| Crystal | Space group | System | Method | Remark | Result |
|---|---|---|---|---|---|
| GdScGe | I4/mmm | (001) surface, 15.5 Å film | HSE06 hybrid DFT | doubtful: it includes the strain energy of another functional's geometry | E_surf 0.91 J/m² |
| orthorhombic InAl5P6 | C222 | point defect S_P (next to 3 Al and 1 In), 1/12 substitution | LAK | doubtful: it includes the strain energy of another functional's geometry | energy of substitution 0.69 eV |